Calculated properties

- wurtzite AlN with Mg on 8.33% of the cation sites and Zr on 8.33% of the cation sites, stress-free, one quasi-random Al40Mg4Zr4N48 cell, single domain: r2SCAN (remark: not checked against measurements) C<sub>11</sub> 352 GPa, C<sub>12</sub> 139 GPa, C<sub>13</sub> 113 GPa, C<sub>33</sub> 304 GPa, C<sub>44</sub> 108 GPa
- w-Al<sub>0.67</sub>Sc<sub>0.33</sub>N:Ga with Ga at 8.33% of cation sites, (0001) film, equibiaxial strain -1%, one SQS realization (Al<sub>28</sub>Sc<sub>16</sub>Ga<sub>4</sub>N<sub>48</sub>), single polarization domain: LDA (remark: not checked against measurements) C<sub>11</sub> 314 GPa, C<sub>12</sub> 164 GPa, C<sub>13</sub> 142 GPa, C<sub>33</sub> 220 GPa, C<sub>44</sub> 90 GPa